| Compound | Space group | Case | Method | E_vac − E_CBM [eV] |
|---|---|---|---|---|
| AlN2Sc | P4/mmm, #123 | (1 1 0) slab, thickness t = 8.7 Å | DFT-PBEsol | 2.42 |
| In2MoO6 | P42/mnm, #136 | (0 0 1) slab, thickness t = 14.4 Å | DFT-PBE | 3.58 |